DFT results

crystal; space group; case; method; calculated E_gap [eV]
SrCaS2; P4/mmm; -; HSE06@PBE; 3.57
tetragonal Rb3TiF7 (rubidium titanium fluoride); P4/mbm; ε_[100] = -1.5%, uniaxial; HSE06; 4.96